First-principles data

Sr2AgAuP2 in P-6m2 was studied in DFT (r2SCAN), where its DOS at the Fermi level (SOC included) equals 0.011 per eV per atom.

Within DFT (r2SCAN), cubic Ba$_4$SrNb$_3$O$_{12}$ in Im$\bar{3}$m is found to have a CIE 1976 lightness of 42, an a* (CIELAB colour) of -1, a CIELAB b* (+ yellow, − blue) of -5 and a CIELAB chroma of 5.

Within DFT (r2SCAN), rhombohedral La$_3$Pd$_7$B$_2$ in R$\bar{3}$m is found to have a DOS at E$_F$ of 0.57 per eV per atom.

orthorhombic Ru$_4$Ga$_3$Ge in Pmmm was studied in DFT (r2SCAN), where its volume-normalised absorption cross-section of a small spherical particle in water over 400–700 nm equals 15 μm²/μm³ and its volume-normalised absorption cross-section of a small spherical particle in water over 700–1350 nm equals 12 μm²/μm³.

Within DFT (r2SCAN), tetragonal Sc$_3$Ru$_2$Rh in P4/mmm is found to have a zz component of the Ru electric-field-gradient tensor in its principal axis system of 1.16 ×10²¹ V/m², an EFG asymmetry parameter η at the Ru site of 0.00, an absolute value of the nuclear quadrupole coupling constant of ruthenium of 12.9 MHz, a highest Ru NQR frequency of 3.86 MHz, a zz component of the Rh electric-field-gradient tensor in its principal axis system of -2.08 ×10²¹ V/m² and an EFG asymmetry parameter η at the Rh site of 0.00.

tetragonal Ti$_5$Co$_3$ in P4/mmm was studied in DFT (r2SCAN), where its magnetic moment per atom equals 0.2 μB per atom.

tetragonal Y$_2$Au$_3$Ga$_5$ in P$\bar{4}$m2 was studied in DFT (r2SCAN), where its imaginary part of the interband dielectric function at 3 eV equals 15 and its imaginary part of the interband dielectric function at 5 eV equals 6.3.

Within DFT (r2SCAN), monoclinic ScHfSe$_3$ in C2/m is found to have a PDOS(E$_F$) of scandium 3d orbitals per eV per atom of Sc of 0.63, a PDOS(E$_F$) of hafnium 5d orbitals per eV per atom of Hf of 0.81 and a PDOS(E$_F$) of selenium 4p orbitals per eV per atom of Se of 0.079.

tetragonal Y$_3$Cu$_4$P$_4$O$_2$ in I4/mmm was studied in DFT (r2SCAN), where its modulus of elasticity in shear equals 49.4 GPa, its Young's modulus E equals 128 GPa, its ν equals 0.30, its mass per unit volume equals 5.68 g/cm³, its K equals 105 GPa and its universal anisotropy factor A$_U$ equals 0.45.

monoclinic Gd$_3$Ni$_2$ in C2/m was studied in DFT (r2SCAN), where its reflectivity at 450 nm equals 52 %, its reflectivity at 550 nm equals 52 %, its reflectivity at 633 nm equals 55 % and its reflectivity at 650 nm equals 56 %.

Within DFT (r2SCAN), tetragonal BaLaCu$_2$O$_5$ in P4/mmm is found to have an electron occupation of the 5p subshell per barium atom of 5.9, an occupied Ba 5p band center relative to the Fermi level of -10.99 eV, an electron occupation of the 5d subshell per lanthanum atom of 1.2, an occupied La 5d band center relative to the Fermi level of -3.27 eV, an electron occupation of the 4f subshell per lanthanum atom of 0.3 and an occupied La 4f band center relative to the Fermi level of -2.02 eV.

Within DFT (r2SCAN), Au2NbGa in P4/mmm is found to have an electron occupation of the 5d subshell per gold atom of 9.5, an occupied Au 5d band center relative to the Fermi level of -5.24 eV, an electron occupation of the 4d subshell per niobium atom of 4.3, an occupied Nb 4d band center relative to the Fermi level of -2.28 eV, an electron occupation of the 4s subshell per gallium atom of 1.3 and an occupied Ga 4s band center relative to the Fermi level of -6.55 eV.